DFT results

r2SCAN run on La(H2PO2)3 (lanthanum hypophosphite) (space group P-1), T = 300 K finished: heat capacity weighted anharmonic linewidth percent of frequency = 2.8
r2SCAN+rVV10 run on HIO3 (iodic acid) (space group P2_12_12_1), T = 300 K finished: heat capacity weighted anharmonic linewidth percent of frequency = 2.6
r2SCAN run on Rb2CuV2O4(PO4)2 (space group P2_1/c), T = 300 K finished: heat capacity weighted anharmonic linewidth percent of frequency = 3.2
r2SCAN+rVV10 run on TlV3O6(SeO3)2 (space group P6_3), T = 300 K finished: heat capacity weighted anharmonic linewidth percent of frequency = 2.6